Simulation summary

Q: What does r2SCAN+rVV10 give for the (0001) surface of Cs3Bi2Br9 (P-3m1) (ending in CsBr3 over Bi)?
A: The outer atoms move out from slab middle (Br) is -0.02 Å and the outer atoms move out from slab middle (Cs) is -0.31 Å.

Q: What does r²SCAN give for the (10$\bar{1}$1) face of hexagonal erbium hydroxide (Er(OH)$_{3}$) (P6$_{3}$/m, hexagonal) (outermost layer half a plane of H, subsurface O, half a plane of H and O)?
A: The outer atoms move out from slab middle (H) is 0.37 Å.

Q: What does r²SCAN give for monoclinic Ti$_{3}$Cu$_{2}$O$_{8}$ (111) (C2/m, monoclinic) (outermost layer O, subsurface CuTiO$_{2}$)?
A: The outer atoms move out from slab middle (O) is 0.03 Å.

Task: estimate the r²SCAN result for cubic perovskite cesium cadmium fluoride (210) (outermost layer half a plane of CsF, subsurface CdF$_{2}$).
Answer: outer atoms move out from slab middle (Cs) -0.11 Å and outer atoms move out from slab middle (F) -0.06 Å

Task: estimate the r²SCAN result for a Co$_2$Si$_2$Tb(103) slab (I4/mmm) (top layer Co, then Si).
Answer: outer atoms move out from slab middle (Co) -0.28 Å

Q: What does r2SCAN+rVV10 give for hexagonal Tb$_{5}$Sb$_{3}$ (0001) (P6$_{3}$/mcm, hexagonal) (outermost layer half a plane of Tb, subsurface Tb$_{3}$Sb$_{3}$)?
A: The outer atoms move out from slab middle (Tb) is -0.05 Å.

Task: estimate the r²SCAN result for tetragonal RuNb$_{2}$B$_{2}$ (100) (P4/mnc, tetragonal) (outermost layer Nb, subsurface Nb and 2 B).
Answer: outer atoms move out from slab middle (Nb) -0.16 Å

Task: estimate the r²SCAN result for the (001) surface of stannite Cu2MnSnSe4 (I-42m) (ending in half a plane of Cu over 2 Se, pattern: 1 of 2 that end so).
Answer: outer atoms move out from slab middle (Cu) -1.25 Å

Task: estimate the r²SCAN result for antifluorite dirhodium phosphide (100) (outermost layer half a plane of P, subsurface 2 Rh).
Answer: outer atoms move out from slab middle (P) -0.35 Å

Task: estimate the r²SCAN result for the (101) face of tetragonal germanium (Ge) (P4$_{3}$2$_{1}$2, tetragonal) (outermost layer Ge, subsurface 2 Ge).
Answer: outer atoms move out from slab middle (Ge) 0.27 Å

Q: What does r²SCAN give for tetragonal Pt$_{2}$SrGe$_{2}$ (100) (P4/nmm, tetragonal) (outermost layer Pt2SrGe2, subsurface Pt2SrGe2)?
A: The outer atoms move out from slab middle (Sr) is -0.01 Å and the outer atoms move out from slab middle (Ge) is 0.10 Å.

Task: estimate the r²SCAN result for monoclinic GeTe$_{2}$O$_{6}$ (001) (P2$_{1}$/c, monoclinic) (outermost layer O, subsurface Te).
Answer: outer atoms move out from slab middle (O) -0.27 Å